Computed values

When Ni in place of Ti at the coincidence-lattice heterointerface of C54 TiSi2(001) and Si-terminated 3C-SiC(111) (Ti site at 1.2 Å from the interface plane, coverage one atom per 0.59 nm², 3:7 matching of surface cells, rotation 10.7°, SiC strain 1.6% and 1%, lattice setting a ≤ b ≤ c) is calculated with r²SCAN (remark: not checked against measurements; an idealized interface, with no sites tried inside the SiC), the segregation energy from a substitutional site in bulk TiSi2 (negative if bound) is -1.70 eV.